Formula & Symmetry & System & Theory & Phonon frequency below which 50% of the heat is carried for a grain size of 100 nm [1/cm] & Phonon frequency below which 90% of the heat is carried for a grain size of 100 nm [1/cm] \\
\hline
ErMoO4Cl & C2/m & at 300 K & DFT-r2SCAN & 54 & 247 \\
CrAsSe & P2$_1$3 & absolute temperature 600 K & DFT-r2SCAN & 78 & 142 \\
pyrite-type MgF$_2$ & - & absolute temperature 300 K & DFT-r2SCAN & 156 & 367 \\
MoGaMgO$_4$ & Imma & absolute temperature 300 K & r²SCAN+U & 117 & 245 \\
AgAsO4 & C2/c & at 600 K & DFT-r2SCAN & 68 & 217 \\
Eu$_3$B$_2$O$_6$ & C2/c & absolute temperature 300 K & DFT-r2SCAN & 51 & 128 \\
MnSrSbO$_6$ & P312 & absolute temperature 300 K & r²SCAN+U & 67 & 164 \\
CoEuOS & P6$_3$mc & absolute temperature 300 K & DFT-r2SCAN & 82 & 132 \\
CoAuO2 & P63/mmc & at 300 K & r²SCAN+U & 186 & 340 \\
ZrLa$_2$SrO$_6$ & R3 & absolute temperature 600 K & DFT-r2SCAN & 55 & 153 \\
HfMgBi$_2$O$_6$ & R3 & absolute temperature 300 K & DFT-r2SCAN & 46 & 185 \\
Ca2TeSe & R-3m & at 600 K & r²SCAN+rVV10 & 69 & 130 \\